First-principles data

crystal  symmetry  system  theory  remark  result
tetragonal EuOBr  P4/nmm  -  rev-vdW-DF2  -  density of states within about 0.2 eV of the Fermi energy 1.822 states/eV per atom; spin polarization near the Fermi level 100 %; highest spin magnetic moment among all atomic sites 6.089 μB
monoclinic NiAu3Mo  C2/c  -  r²SCAN  -  density ρ 15.73 g/cm^3; average nearest-neighbor distance ⟨dNN⟩ 2.649 Å; unit-cell parameter a 4.867 Å; unit cell dimension b 13.84 Å; c 4.864 Å; conventional unit cell angle β 106.0 degrees
tetragonal Co8WNb  P4/m  -  MACE-MPA-0 (machine-learned potential)  -  lowest ω_opt(Γ) (< 0 if imaginary) 111.1 1/cm
cubic FeMnRb2C6N6  Fm-3m  -  optB86b-vdW+SOC  -  calculated band gap 0.00 eV
MgCr2Cl6  C2/m  -  r2SCAN+rVV10  -  average volume per atom 22.1 Å3/atom
tetragonal AuPd2Pt  P4/mmm  (001) in-plane biaxial strain of +3%  rMS-RPBEl  -  density of states within about 0.2 eV of the Fermi energy 1.361 states/eV per atom; average Fermi velocity 2.869 10⁵ m/s; average in-plane stress (σxx + σyy)/2 (tensile > 0) 3.373 GPa
Au6ZnGa  Pmmm  -  r²SCAN  doubtful: it includes the strain energy of another functional's geometry  energy relative to the Fmmm ordering -0.864 meV per atom
triclinic GaSc2YN4  P1  54% unlike-species pairs, Cm ordering  GGA-PBEsol  doubtful: it relaxed to a cell whose proportions differ from the given one's by over 8%  average volume per atom 11.7 Å3/atom